Computed values

rev-vdW-DF2 predicts that *CCCH2CHC(O)O → *CCCH2CC(O)O + *H over Ir(100) has a dTS(C-H), breaking bond of 1.48 Å, a ν_imag of the transition state (magnitude, slab frozen) of 752 1/cm, a net Bader charge of the adsorbate at the transition state of -1.05 e and a ΔZPE‡ (forward) of -0.17 eV.
rev-vdW-DF2 gives *CH3C(O)2CHC(CH)O → *CH3C(O)2CHC(C)O + *H over Rh(100) a dTS(C-H), breaking bond of 1.53 Å, a ν_imag of the transition state (magnitude, slab frozen) of 734 1/cm, a net Bader charge of the adsorbate at the transition state of -1.42 e and a ΔZPE‡ (forward) of -0.14 eV.
rev-vdW-DF2 predicts that the elementary step CHCC* → CCC* + H* on the Al/Cu-terminated θ-CuAl2(101) surface (remark: the surface itself rearranges) has a dTS(C-H), breaking bond of 1.69 Å, a ν_imag of the transition state (magnitude, slab frozen) of 1130 1/cm, a net Bader charge of the adsorbate at the transition state of -2.91 e and a ΔZPE‡ (forward) of -0.15 eV.